crystal; symmetry; system; method; remark; top optical phonon [cm-1]; lab value
SnMnF6; Fm-3m; -; WC; "not the ground state; without LO-TO splitting"; 557; -
Sn4PdCo2; R-3m; ε_biax = +0.75% in the (0001) plane; MACE-MPA-0 (machine-learned potential); without LO-TO splitting; 195; -
AlAgPtW; F-43m; -; BLYP; without LO-TO splitting; 220; -
BeBaSbH; P3m1; -; AM05; without LO-TO splitting; 1462; -
MgRbH2F; P4/mmm; -; PET-MAD-S 1.6 (machine-learned potential); without LO-TO splitting; 1052; -
MoPb3O6; R-3; using the Ca3MoO6 cell parameters; r²SCAN; without LO-TO splitting; 778; -
ZrSi2; Cmcm; -; r²SCAN; without LO-TO splitting; 454; -
Al3Ga2Ti; P-4m2; -; SevenNet-0 (machine-learned potential); without LO-TO splitting; 281; -
Mg3ZnO4; R-3m; +0.8% uniaxial strain along [1-100]; PBEsol; without LO-TO splitting; 646; -
MgSr2Te3; P-3m1; -; r²SCAN; without LO-TO splitting; 219; -
inverse spinel Fe3O4; -; at 20 GPa; PBEsol; "doubtful: the run may have ended in a false, metastable or unconverged electronic or spin state; without LO-TO splitting"; 695; Fe3O4 (magnetite, Fd-3m) at ambient pressure: highest zone-centre phonon 664.9 cm⁻¹ (A1g Raman mode, Lorentzian fit, Raman spectroscopy)
Hg2MgS3; P3m1; -; CAM-B3LYP; without LO-TO splitting; 374; -